{"formula": "Fr2TaCl6", "sg": "Fm-3m", "xc": "DFT (PBEsol)", "average volume per atom [Å^3/atom]": 31.1}
{"formula": "(11-20) LaAuGe surface", "sg": "P-6m2", "case": "6.6 Å film", "xc": "DFT (PBEsol)", "surface energy γ [J/m²]": 1.22}
{"formula": "ZrNbTiGe2", "sg": "Cmmm", "xc": "TPSS", "near-Fermi-level density of states (DOS, window half-width ≈ 0.4 eV) [states/eV per atom]": 0.641}
{"formula": "(101) Ba3Mg2 surface", "sg": "P4/mmm", "case": "4.2 Å film", "xc": "r2SCAN meta-GGA", "surface energy γ [J/m²]": 0.48}
{"formula": "WSe2", "case": "In_W defect in a sheet, 1 in 12", "xc": "DFT (PBEsol)", "total spin moment per cell [μB]": 0.999, "max. atomic spin moment ms [μB]": 0.084}
{"formula": "Hf4C3S", "sg": "R-3m", "case": "neutral Hf vacancy (3-fold site), 32-atom cell, from the pure elements", "xc": "HSE06 hybrid DFT", "remark": "doubtful: it includes the strain energy of another functional's geometry", "defect formation enthalpy ΔHf [eV]": 2.96}
{"formula": "Hf3Zr2S9Te", "case": "nanosheet", "xc": "HSE06 hybrid DFT", "electron affinity [eV]": 4.89}
{"formula": "cooperite (PtS)", "case": "B_Pt defect, 1 in 16", "xc": "mBEEF", "total spin moment per cell [μB]": 1, "max. atomic spin moment ms [μB]": 0.315}
{"formula": "Cr4Ni", "sg": "Fmmm", "xc": "PET-OMat-S (machine-learned potential)", "average volume per atom [Å^3/atom]": 11.4}
{"formula": "Ga3AlP2NAs", "sg": "Pm", "xc": "PET-OMAD-S (machine-learned potential)", "average volume per atom [Å^3/atom]": 18.2}
{"formula": "Ca4Mn5CuNi2As8", "sg": "Fmm2", "xc": "r2SCAN meta-GGA", "average volume per atom [Å^3/atom]": 18.9}
{"formula": "Ni3Cu4", "sg": "C2/m", "xc": "EAM (force field)", "average volume per atom [Å^3/atom]": 12.0}
{"formula": "Li12As2BiP", "sg": "Imm2", "xc": "SevenNet-0 (machine-learned potential)", "polycrystalline shear wave velocity [km/s]": 2.614, "θD from the mean sound velocity [K]": 335.4}
{"formula": "Ti4AuIn3", "sg": "P4/mmm", "case": "Sn substituting for In (site 2 of 2), 1 in 12", "xc": "DFT (PBEsol)", "energy of substitution [eV]": -0.22}
{"formula": "Ca2GaSi", "sg": "Amm2", "case": "(010) surface, 8.8 Å film", "xc": "SevenNet-0 (machine-learned potential)", "surface energy γ [J/m²]": 0.69}
{"formula": "HfNiCuIn", "sg": "F-43m", "xc": "BLYP", "near-Fermi-level density of states (DOS, window half-width ≈ 0.4 eV) [states/eV per atom]": 0.442}